Simulation summary

DFT-PBEsol gives the band of the antisymmetric Hf-O stretch of O bonded to three Hf and Ru (one mode per cell) at the reacting site after the step O-H* + Ru(EtCp)(dmpd) → O-Ru(EtCp)* + Hdmpd (dmpd = 2,4-dimethylpentadienyl) on hydroxylated (-111)-oriented monoclinic HfO2 surface with 2.3 × 10¹⁴ terminal and 2.3 × 10¹⁴ bridging OH per cm² (A_cell = 1.3 nm²) (remark: the product may have lower forms) a mean internuclear distance r of the bonds taking part in the stretch of 2.137 angstrom.

r2SCAN+rVV10 predicts that the band of the skeletal bend at C bonded to three C and Pt (mixed with the Pt-C stretch of CH bonded to two C, Ir and Pt; the lower in wavenumber of 2 such; one mode per cell) at the reacting site after the step Pt(MeCp)Me3 → C9H15Pt* + H* (Pt(MeCp)Me3 dissociates at a C-H bond of the ring's methyl) on iridium(111) carrying a quarter monolayer of oxygen in fcc hollows, (2×2) (A_cell = 1.0 nm²) (remark: not checked against measurements; the product may have lower forms) has an infrared intensity I_⊥ (per cell, field perpendicular to the surface plane) of 10 km/mol.

LAK with a full core hole on r2SCAN geometries gives an O atom (neighbours Ga at 1.90 Å (which has 6 O), Ga at 1.92 Å (5 O), Zn at 2.09 Å (4 O), Ga at 2.13 Å (6 O)) in Ga-Zn-O in the amorphous phase (Ga:Zn at. ratio 5:1) (non-defective cell, melt-quench realization 7, spectrum broadened by 1 eV, photon energies calibrated using the experimental ZnO peak) (remark: not checked against measurements; a learned potential made the glass) an O K-edge absorption cross section at the 1st of 2 peaks of 1.32 Mb and an O K-edge XAS peak cross-section (peak 2 of 2) of 0.78 Mb.

r2SCAN ΔSCF on r2SCAN+rVV10 geometries gives a C atom (bonded to H, 2 C and Ru; one of 8 alike) of intact adsorbed RuCp2 on clean Si0.5Ge0.5(100)-p(2×2) with buckled dimers (surface concentration Γ = 0.82 nm⁻²) (remark: not checked against measurements; one random arrangement of the alloy; partly dissociated, with a bond stretched by over 18%; less sure, as electrons probably drifted into a level that the hole pulls down) a core-level C 1s binding-energy shift (relative to C bonded to H, 2 C and Ru in gaseous RuCp2) of -0.01 eV and a final-state (screening) part of the C 1s shift (relative to C bonded to H, 2 C and Ru in gaseous RuCp2) of -1.80 eV.

rev-vdW-DF2 gives the band of the Si-O stretch of O bonded to Si and three W (mixed with the symmetric W-O stretch of O bonded to Si and three W; one mode per cell) at the reacting site after the step SiMe3(NMe2) → SiMe3* + NMe2* on O/W(110) (2×1), 0.5 ML in threefold hollow sites (A_cell = 1.1 nm²) (remark: such values missed their lab check in r2SCAN+rVV10; the product may have lower forms) a harmonic frequency ω of 701 cm^-1.

DFT-r2SCAN predicts that a Ga atom (bonded to 4 O at 1.78 to 1.94 Å) in glassy Ga2O3 (undefected host, quenched structure no. 5) (remark: such values missed their lab check; a learned potential made the glass; the sign means little, as η is near 1) has a C_Q(⁷¹Ga) of -26.8 MHz and an asymmetry parameter of the nuclear quadrupole interaction of 1.

ωB97M-V with measured sublimation enthalpies and rev-vdW-DF2's formation energy of the solid gives the reaction 1/2 [NiCl2]2(g) + 5/2 SiH4(g) → NiSi2(s) + 1/2 SiCl4(g) + 5 H2(g) (remark: this method missed its lab check) a reaction enthalpy at 298 K of -3.52 eV.

HISS gives Sb on La's site in hexagonal La2O3 (space group P-3m1) (net spin 0 μB at charge +2 and 1 μB at charge +1, in a metastable form at charge +2) (remark: one charge is never the lowest (negative U); such values missed their lab check) a spectral width of the emission at T = 0 K (e⁻ capture, initial q = +2) of 0.57 eV.

r2SCAN+rVV10//rev-vdW-DF2 gives the reaction Ti(N(CH3)2)3* → Ti(N(CH3)2)2* + N(CH3)2* on Si/Ti-terminated C54-TiSi2(131) (axes a < b < c) (remark: the same calculation in rev-vdW-DF2 missed its lab check) a barrier height from the adsorbed reactant to the transition state of 1.20 eV.

DFT-HSE06 predicts that Mn at the Si position in sinoite (Si2N2O) (charge -2, spin 5/2, about C1 symmetry, nucleus: Si with 3 N at 1.64 to 1.75 Å and 1 O at 1.65 Å, 3.01 Å from the atom with the most spin, mean of 2 alike) (remark: the isotropic part lacks core polarization) has an eigenvalue of A(²⁹Si) closest to zero of -2.21 MHz, an intermediate-magnitude principal value of the ²⁹Si hyperfine tensor of -2.53 MHz and a largest-magnitude principal value of the ²⁹Si hyperfine tensor of -3.87 MHz.

PBEsol on HSE06 geometries predicts that Ni at the Zr position in monoclinic ZrO2 (charge -1, spin 1/2, about C1 symmetry, nucleus: Ni with 6 O at 1.86 to 2.19 Å, part of the defect and with the most spin) (remark: transition-metal guests' couplings missed their lab check; the orbital term is left out, and may be large) has a dipolar hyperfine parameter T for ⁶¹Ni (A_∥ = A_iso + 2T) of -64.8 MHz.

DFT-PBEsol predicts that the band of the antisymmetric deformation of CH3 bonded to C (2 modes per cell) at the reacting site after the step O-MoCl4* + BEt3 → O-MoEtCl3* + BEt2Cl (earlier: MoCl5 binds at O-H and loses Cl as HCl) on α-cristobalite SiO2(101) with a single-silanol density of 4.9 nm⁻² (A_cell = 1.6 nm²) (remark: not checked against measurements; the product may have lower forms) has an infrared intensity I_⊥ (per cell, field perpendicular to the surface plane) of 0.1 km/mol.

r2SCAN+rVV10 predicts that the band of the bend of CH bonded to two C and three Mo (mixed with the C-C stretch of C bonded to three C and Mo; the 4th highest in wavenumber of 4 such; one mode per cell) at the reacting site after the step Pt(MeCp)Me3 → Pt(MeCp)Me2* + Me* on pristine Mo(110) (A_cell = 1.1 nm²) (remark: not checked against measurements; other bonds also changed, which the equation doesn't show; the product may have lower forms) has an infrared intensity I_⊥ (per cell, field perpendicular to the surface plane) of 0.3 km/mol.

r2SCAN+rVV10 on rev-vdW-DF2 geometries gives an ordered monolayer of the phosphonic acid C2H7O3P (R-PO(OH)2 → RPO3H* + H*, R = ethyl, H* on a surface anion) on pristine (10-10) face of AlN (coverage 4.32 molecules nm⁻², 2 per surface cell) (remark: this kind of calculation missed its lab check; such changes were mostly too negative; protons moved, so the layer isn't quite the equation's product; the molecules pull a cation off the surface, and may etch it) a Φ_coated − Φ_uncoated (step in E_vac at zero band bending) of -0.61 eV.

HSE06+rVV10 on r2SCAN+rVV10 geometries predicts that one Re atom on free-standing monolayer 1T-ZrS2 with one S vacancy in the upper face (where it lands from above, in a periodic sheet of 47 atoms) has a HOMO energy referenced to vacuum at the atom-bearing face of -6.02 eV and an E_LUMO vs. vacuum level on the side with the atom of -4.89 eV.

DFT-PBEsol gives a perovskite (BaTiO3)_8 cell with 1 O missing and In occupying 2 of the Ti positions (lowest-energy configuration found, zero stress, space group P1, pseudocubic axes with a ≤ b ≤ c) (remark: the same calculation in PBEsol on the r2SCAN+rVV10 structure missed its lab check) an ion-clamped dielectric constant in the a direction of 5.34, a relative permittivity at optical frequencies for E ∥ b of 5.35 and a c-axis electronic dielectric constant of 5.18.

DFT-HSE06 predicts that Pd at an interstitial site in α-Bi2Te3 (remark: this charge state isn't settled) has a d_min(Pd–Te), q = +2 of 2.84 angstrom and a d_min(Pd–Te), q = +1 of 2.83 angstrom.

RPBE//r2SCAN+rVV10 gives the removal of one surface atom as SiF4(g) on a-Si3N4 with F and NH in a rearranged structure, after HF adsorption at 1.7 per nm² (A = 1.16 nm² per surface cell) (remark: not checked against measurements; a rebuilt layer, which a real surface needn't reach; an upper bound; one patch of a glass that a learned potential made) a removal energy at the easiest site found, with any ligands taken from the surface of 4.77 eV.

optB88-vdW//rev-vdW-DF2 gives SiH3N(CH3)2(ads) → N(CH3)2(ads) + SiH3(ads) on Mo3Si(110) (Si termination, Si precoverage 8.9 nm⁻²) (lateral cell area: 1.35 nm²) (remark: the same calculation in rev-vdW-DF2 missed its lab check on clean surfaces' barriers) a barrier height from the adsorbed reactant to the transition state of 0.18 eV and a transition-state energy relative to the gas-phase reactant of -0.74 eV.

r2SCAN+rVV10//rev-vdW-DF2 gives CH2 adsorbed on Ru(0001) precovered with 2,3-dimethylbutadiene at 1.3 molecules per nm² (1.59 nm² cell, dmbd: 2,3-dimethylbutadiene) (remark: the same calculation in rev-vdW-DF2 missed its lab check on clean surfaces; the clean surface's cell may differ in width) a change in adsorption energy relative to the clean surface (positive = weaker binding) of 0.08 eV.

ωB97M-V/SMD//B3LYP-D4 with 12 explicit outer waters gives the electrode half-reaction [GeF2(OH)2(H2O)2] + 2 H⁺ + 2 e⁻ = [GeF2(H2O)] + 3 H2O in water (remark: the method's mean absolute error on like measurements is 0.19 V) an E° vs SHE of -0.14 V.

DFT-r2SCAN predicts that Re substituting for Ni in amorphous Ni60Nb40 (mean across local environments, one per site) (remark: this method missed its lab check; a learned potential made the glass; only 2 sites gave a value; sites were chosen for an easy hop of the host's atom) has a vacancy-mechanism activation energy referenced to Ni self-diffusion, ΔE_m − E_b with E_b positive for attraction of -0.12 eV.

rev-vdW-DF2 predicts that atomic Cl adsorbed on Al/Cu-terminated θ-CuAl2(101) has an adsorption-induced change in zero-point energy of 0.03 eV, a total net Bader charge summed over the adsorbate atoms of -0.77 e, a ΔΦ (after minus before adsorption) at one adsorbate per 1.41 nm² of 0.11 eV and a highest unscaled harmonic adsorbate frequency ω_max of 269 cm^-1.

HSE06 (partly with r2SCAN force constants) + T-matrix and Boltzmann transport predicts that Ta at the Al position in corundum (Al2O3) (neutral charge state, spin moment 2 μ_B, defect density 1×10²⁰ cm⁻³) (remark: the same calculation in r2SCAN missed its lab check; leaves out scattering by the defect's spin or reorientation; the force constants are rough) has an average phonon-defect scattering rate at 2 THz due to the mass difference only of 4.2 ns⁻¹, an average phonon-defect scattering rate at 3 THz due to the mass difference only of 67 ns⁻¹, an average phonon-defect scattering rate at 4 THz due to the mass difference only of 550 ns⁻¹, an average phonon-defect scattering rate at 6 THz due to the mass difference only of 84 ns⁻¹, an average phonon-defect scattering rate at 8 THz due to the mass difference only of 69 ns⁻¹ and an average phonon-defect scattering rate at 12 THz due to the mass difference only of 42 ns⁻¹.

rev-vdW-DF2 gives solid Re(Et)O3 (4 formula units per primitive cell of the P21/c molecular crystal) (remark: this method missed its lab check on differences between like compounds; this functional's sublimation energies depend on the pseudopotentials) a ΔE_sub (static, no vibrations) of 69.6 kJ mol⁻¹, a sublimation enthalpy ΔH_sub at 298 K of 65.3 kJ mol⁻¹, a static sublimation energy without molecular relaxation of 70.3 kJ mol⁻¹ and an energy change upon gas-phase geometry optimization of a molecule extracted from the crystal of -0.7 kJ mol⁻¹.

HSE06 on r2SCAN geometries predicts that an O atom (bonded to 3 Ga; 3.07 Å from the defect) at interstitial H (charge +1; as a hydroxyl; nearest metals Ga at 2.3 Å, In at 2.4 Å, Ga at 2.5 Å, In at 2.7 Å and Ga at 2.8 Å) in In-Ga-O in the amorphous phase (In:Ga at. ratio 1:5) (remark: such values missed their lab check; a learned potential made the glass) has a NQCC C_Q for ¹⁷O of 5.97 MHz.

r2SCAN ΔSCF gives a Ta atom (bonded to 4 N at 2.10 to 2.28 Å and 1 O at 2.16 Å; 2.3 Å from the defect's centre; in the electrode's outer plane) at an N vacancy (0.3 Å outside the electrode's outer plane) in a stack of amorphous HfO2 capacitor with TaN(001) electrodes and 4.8 excess O atoms per nm² (remark: atoms' shifts narrowly missed their lab check; one small model of the interface; the stack has a lower, rebuilt form; includes a wider rearrangement of the stack; atoms move off their sites) a Ta 4f CLS vs. the same atom with the defect absent of -0.66 eV.

r2SCAN+rVV10 predicts that the ligand transfer F* + Hacac → acac* + HF, which hands acac to a top Sc atom (originally bonded to 6 F) on ScF3(100) at its sixfold site (1.62 nm² cell) (remark: the saddle covers only part of the step) has an oxygen-scandium distance in the transition-state geometry, for the bond that forms of 2.01 angstrom, a hydrogen-fluorine distance in the transition-state geometry, for the bond that forms of 0.97 angstrom, a r(H-O) at the TS, bond broken of 1.57 angstrom, a r(F-Sc) at the TS, bond broken of 2.72 angstrom and a lower bound for the TS imaginary mode (magnitude) of 54 cm^-1.

HSE06 on r2SCAN geometries gives an In atom (bonded to 6 O; 3.89 Å from the defect) at an O vacancy (charge +2; the missing O was bonded to 2 In and 1 Ga; nearest metals In at 2.2 Å, In at 2.2 Å, Ga at 2.9 Å, In at 3.1 Å and Ga at 3.2 Å) in amorphous In-Ga oxide (In:Ga = 2:1) (remark: such values missed their lab check, which had only other elements; a learned potential made the glass) a ¹¹⁵In quadrupole coupling C_Q (eQV_zz/h) of -417 MHz.

DFT-r2SCAN gives a Zn atom (bonded to 4 O; 3.78 Å from the defect) at an O vacancy (charge 0; the missing O was bonded to 2 Ga and 2 Zn; nearest metals Ga at 1.5 Å, Zn at 1.5 Å, Ga at 1.9 Å, Zn at 2.9 Å and Ga at 3.5 Å) in amorphous Ga-Zn oxide (Ga:Zn = 1:2) (remark: such values missed their lab check; a learned potential made the glass) a C_Q(⁶⁷Zn) of 32.2 MHz and an asymmetry parameter of the nuclear quadrupole interaction of 0.24.

RPBE predicts that Sn diffusion along the Σ5 (210)[001] symmetric tilt grain boundary in fcc Rh (remark: the same calculation in r2SCAN missed its lab check) has a segregation energy relative to the most stable site in bulk Rh (negative = favourable) of -0.59 eV.

r2SCAN+rVV10 gives a single Mn adatom at an A step (with a square microfacet) of Os(0001) a minimum Os distance at the step's foot of 2.61 angstrom, a QTAIM charge at the foot of the step of 0.73 e and an absolute value of the Hirshfeld magnetic moment at the step's foot of 4.16 μB.